Si-site Ag (AgSi) in 4H-SiC [P6$_{3}$mc] (4H polytype, charge -1, spin 1, on the hexagonal site of Si, about C3v symmetry, nucleus: Si with 4 C at 1.84 to 1.90 Å, 1.84 Å from the atom with the most spin, mean of 6 alike) was studied in r²SCAN on HSE06 geometries (remark: the isotropic part lacks core polarization), where its isotropic ²⁹Si hyperfine coupling a equals 7.44 MHz and its axial ²⁹Si hyperfine coupling b (A∥ = a + 2b) equals -0.31 MHz. The Zn–Bi complex (ZnSi–BiSi) in diamond cubic Si [Fd$\bar{3}$m] (charge 0, spin 1/2, about Cs symmetry, nucleus: Si with 4 Si at 2.35 to 2.36 Å, 6.05 Å from the atom with the most spin, mean of 2 alike) was studied in PBEsol on HSE06 geometries (remark: probably depends on the cell's size; the isotropic part lacks core polarization), where its isotropic ²⁹Si hyperfine coupling a equals -4.96 MHz and its axial ²⁹Si hyperfine coupling b (A∥ = a + 2b) equals -3.25 MHz.